Simulation summary

Q: What does r2SCAN+rVV10 give for Ti(OMe)4 adsorbed on hydroxylated monoclinic HfO2(-111), with 2.3 terminal OH and 2.3 bridging OH per nm² (coverage 0.76 per nm², intact) (remark: a bond of the surface opens)?
A: The length of the shortest adsorbate-to-surface O-Hf bond is 2.21 angstrom, the length of the shortest adsorbate-to-surface Ti-O bond is 1.93 angstrom, the largest change in d(Ti–O) from the free to the adsorbed molecule is 0.111 angstrom and the largest change in d(C–O) from the free to the adsorbed molecule is 0.026 angstrom.